Computed values

Task: estimate the transition-state theory on HSE06-D3(BJ)//r²SCAN+rVV10 result for the etch step I2(g) → I (on its neighbour I) + I (on the site's own Ge), with the surface's Ge-I parted (the first reaction of I2 near the Ge-Ge back bond of (*Ge)GeI3; once the site has reacted with 2 HI) on Ge(111) with one H on each top Ge atom (cell area 1.25 nm²) (remark: r2SCAN+rVV10 missed its lab check on barriers; another bond may react more easily).
Answer: base-10 logarithm of the forward rate per unoccupied site in s⁻¹, from the gas at 1 Torr, 250 °C 0.2, base-10 logarithm of the forward rate per unoccupied site in s⁻¹, from the gas at 1 Torr, 600 °C 1.3, log10 of the rate constant (s⁻¹) from the adsorbed state at 25 °C -4.4, log10 of the rate constant (s⁻¹) from the adsorbed state at 250 °C 3.0 and log10 of the rate constant (s⁻¹) from the adsorbed state at 600 °C 7.0

Q: What does transition-state theory on r²SCAN+rVV10 give for the etch step (*Si)(*SiH)Si(OH)2 + HF(g) → (*Si)SiF(OH)2 + *SiH2 (HF breaking the Si-Si chain bond; once the site has reacted with 1 H2O) on H-terminated Si(110) (one H per surface Si atom) (in-plane cell area of 1.25 nm²) (remark: this method missed its lab check on barriers)?
A: The log10 of the forward rate per vacant site (s⁻¹) from the gas at a reactant partial pressure of 1 Torr and 25 °C is -13.4, the log10 of the forward rate per vacant site (s⁻¹) from the gas at a reactant partial pressure of 1 Torr and 250 °C is -6.5, the log10 of the forward rate per vacant site (s⁻¹) from the gas at a reactant partial pressure of 1 Torr and 600 °C is -2.7, the log10 of the rate constant in s⁻¹ for reaction from the adsorbed state at 25 °C is -12.2, the log10 of the rate constant in s⁻¹ for reaction from the adsorbed state at 250 °C is -1.6 and the log10 of the rate constant in s⁻¹ for reaction from the adsorbed state at 600 °C is 4.2.